Relaxed structures from a DFT study of the aqueous equilibrium [Ba(H2O)9]²⁺ + Br⁻ ⇌ [BaBr(H2O)8]⁺ + H2O

They can include metastable forms and fragments. Learned potentials proposed many of the starting structures.

A dissolved species (1 Ba, 1 Br, 14 H and 7 O atoms, charge +1, singlet), relaxed in B3LYP-D4 in a continuum of water:
23
pbc="F F F"
Ba -0.012 -0.058 -0.048
Br 0.206 2.814 -2.062
O 1.032 -2.635 -0.001
O -0.385 -1.24 -2.538
O -2.444 1.003 -1.054
O -2.076 -1.122 1.474
O 0.046 2.462 1.254
O 2.56 0.694 -0.953
O 1.288 -0.432 2.381
H 1.6 -3.023 0.682
H 1.642 -1.251 2.761
H 0.021 3.039 0.465
H -2.085 1.786 -1.516
H -3.021 -1.104 1.256
H 0.205 -1.898 -2.938
H 2.341 1.53 -1.407
H 0.994 -3.299 -0.707
H -0.649 2.798 1.84
H -1.997 -1.757 2.203
H 3.312 0.904 -0.378
H -3.166 1.344 -0.503
H 1.393 0.236 3.076
H -0.805 -0.791 -3.288

A dissolved species (1 Ba, 1 Br, 12 H and 6 O atoms, charge +1, singlet), relaxed in B3LYP-D4 in a continuum of water:
20
pbc="F F F"
Ba 0.134 -0.042 0.467
Br 0.979 0.15 3.572
O 2.819 -0.658 -0.078
O -0.604 0.269 -2.2
O -1.734 2 0.923
O 0.257 -2.759 -0.08
O -2.368 -1.214 0.774
O 1.391 2.327 -0.276
H 1.033 3.224 -0.187
H 3.411 -0.957 0.631
H -1.256 -0.26 -2.686
H -1.68 2.595 1.688
H -3.18 -0.751 1.032
H 1.046 -3.265 -0.328
H 2.325 2.448 -0.506
H -2.604 -2.155 0.77
H -0.477 -3.389 -0.134
H -0.469 1.063 -2.741
H -2.117 2.541 0.215
H 3.093 -1.166 -0.858

A dissolved species (1 Ba, 1 Br, 14 H and 7 O atoms, charge +1, singlet), relaxed in B3LYP-D4 in a continuum of water:
23
pbc="F F F"
Ba -0.01 -0.068 -0.074
Br 0.188 2.822 -2.089
O 1.011 -2.652 0.01
O -0.361 -1.254 -2.565
O -2.444 0.994 -1.069
O -2.078 -1.075 1.479
O 0.094 2.442 1.234
O 2.561 0.745 -0.934
O 1.302 -0.475 2.345
H 1.476 -3.065 0.754
H 1.635 -1.31 2.708
H 0.05 3.031 0.455
H -2.088 1.777 -1.532
H -3.029 -1.002 1.302
H 0.199 -1.953 -2.937
H 2.326 1.575 -1.393
H 0.95 -3.343 -0.667
H -0.573 2.783 1.851
H -2.006 -1.666 2.245
H 3.284 0.983 -0.332
H -3.163 1.332 -0.514
H 1.414 0.174 3.056
H -0.738 -0.798 -3.334

A dissolved species with 12 outer waters (1 Ba, 1 Br, 38 H and 19 O atoms, charge +1, singlet), relaxed in B3LYP-D4 in a continuum of water:
59
pbc="F F F"
Ba -0.614 0.56 -0.414
Br -1.068 3.681 -1.615
O 0.612 -1.93 -1.023
O -1.375 -0.808 -2.768
O -3.414 1.155 -0.705
O -2.11 -1.023 1.365
O -1.412 2.538 1.58
O 2.017 1.092 -1.284
O 1.026 0.087 1.861
H 0.753 -2.61 -0.321
H 0.678 -0.675 2.381
H -1.589 3.277 0.971
H -3.437 2.057 -1.064
H -2.703 -1.695 0.939
H -0.765 -1.556 -2.64
H 2.211 2.058 -1.161
H 1.47 -1.856 -1.468
H -2.287 2.221 1.903
H -1.52 -1.516 1.98
H 2.643 0.613 -0.695
H -3.772 1.235 0.203
H 1.012 0.87 2.458
H -1.079 -0.358 -3.606
O 1.148 -3.687 1.02
H 1.009 -4.639 0.906
H 2.133 -3.55 1.056
O 0.805 2.521 3.115
H -0.07 2.641 2.667
H 0.651 2.675 4.059
O -3.812 -2.721 0.104
H -3.497 -3.637 0.071
H -3.857 -2.428 -0.843
O -3.921 -1.766 -2.451
H -4.078 -2.452 -3.118
H -3.015 -1.419 -2.645
O -0.402 0.561 -4.865
H 0.553 0.533 -4.598
H -0.437 0.14 -5.737
O 2.165 0.494 -3.942
H 2.15 0.676 -2.967
H 2.572 -0.381 -4.031
O 3.767 -3.038 1.077
H 3.706 -2.067 0.897
H 4.273 -3.402 0.334
O -3.678 1.082 2.103
H -4.333 0.987 2.81
H -3.195 0.222 2.039
O 2.224 3.772 -0.933
H 1.27 3.922 -1.099
H 2.341 3.917 0.039
O -0.123 -2.188 2.876
H -0.115 -2.547 3.775
H 0.337 -2.85 2.3
O 3.406 -0.342 0.674
H 4.105 0.175 1.102
H 2.587 -0.185 1.216
O 2.59 4.14 1.776
H 1.98 3.564 2.298
H 3.481 3.863 2.037

A dissolved species with 12 outer waters (1 Ba, 1 Br, 40 H and 20 O atoms, charge +1, singlet), relaxed in B3LYP-D4 in a continuum of water:
62
pbc="F F F"
Ba 0.333 0.201 -0.766
Br 0.969 3.267 -2.719
O 0.959 -2.519 0.02
O -1.193 -1.788 -2.163
O -1.757 1.42 -2.271
O -1.831 -0.021 1.085
O -0.023 2.821 0.457
O 2.915 1.591 -0.611
O 1.574 -0.024 1.851
H 1.826 -2.494 0.481
H 2.339 -0.631 1.735
H 0.08 3.362 -0.349
H -1.318 2.25 -2.54
H -2.395 -0.744 0.731
H -0.596 -2.508 -2.458
H 2.693 2.277 -1.273
H 0.31 -2.898 0.657
H -0.956 2.926 0.756
H -1.477 -0.368 1.938
H 2.906 2.048 0.263
H -2.622 1.671 -1.843
H 1.944 0.864 2.06
H -1.631 -1.432 -2.973
O 2.084 -0.92 -2.707
H 2.987 -0.928 -2.323
H 1.846 -1.863 -2.82
O 0.969 -3.498 -2.484
H 1.037 -3.352 -1.506
H 1.145 -4.437 -2.644
O 2.326 2.61 1.87
H 1.449 2.899 1.531
H 2.657 3.304 2.484
O 3.44 -1.909 1.091
H 3.924 -1.511 0.325
H 4.095 -2.401 1.608
O -1.041 -3.32 1.754
H -0.882 -2.62 2.431
H -1.017 -4.165 2.228
O -2.306 -0.387 -4.235
H -3.265 -0.466 -4.346
H -2.177 0.373 -3.614
O -2.907 -2.34 -0.09
H -2.362 -2.809 0.58
H -2.315 -2.233 -0.875
O -2.645 2.543 1.256
H -2.437 1.574 1.318
H -2.993 2.801 2.123
O 3.358 4.48 3.617
H 3.558 5.332 3.197
H 2.76 4.705 4.348
O -4.099 1.947 -1.046
H -4.448 1.042 -0.861
H -3.736 2.258 -0.188
O -0.483 -1.076 3.218
H -0.536 -0.839 4.155
H 0.355 -0.679 2.862
O 4.385 -0.609 -1.119
H 5.315 -0.484 -1.361
H 4.021 0.292 -0.932
O -5.041 -0.629 -0.624
H -4.342 -1.26 -0.341
H -5.731 -0.697 0.053
